Simulation summary

Task: estimate the PBEsol result for Ag<sub>3</sub>Cu<sub>3</sub>Sn<sub>2</sub> [No. 6] (+1.6% uniaxial deformation along [001]).
Answer: distance from Sn to its farthest first-shell neighbor 3.074 Å and average transverse strain -0.607 %

Task: estimate the PBEsol result for Ta<sub>3</sub>NbO<sub>10</sub> [No. 8] (under biaxial strain of +0.75% in the (100) plane).
Answer: lattice constant a 7.664 Å, b lattice parameter 7.782 Å, unit-cell edge length c 6.841 Å, crystallographic density D<sub>x</sub> 6.784 g/cm³, ⟨d<sub>NN</sub>⟩ 1.933 Å and minimum first-shell coordination distance d<sub>min</sub> of Nb 1.879 Å